Simulation summary

When a surface Ru atom (bonded to 9 Ru, and to Sn of the adsorbate; 1.2 Å below the adsorbate-free surface's top heavy atom) beside intact adsorbed Sn(NMe2)4 on Ru(0001) slab with an ordered (2×2) overlayer of O adatoms in threefold hcp positions (¼ monolayer) (coverage = 0.99/nm2) is calculated with PBEsol ΔSCF on r2SCAN+rVV10 geometries (remark: its lab check passed, but had no case like this; at best metastable, as a reacted form is lower; a bond of the surface opens), the core-level Ru 3d5/2 binding energy (from the Fermi level, calibrated to one measured line) is 279.72 eV and the core-level Ru 3d5/2 binding-energy shift (relative to the substrate's own line) is -0.27 eV.